Calculated properties

crystal	space group	theory	atomic volume [Å3/atom]
ScTaAl4	F-43m	r²SCAN	16.6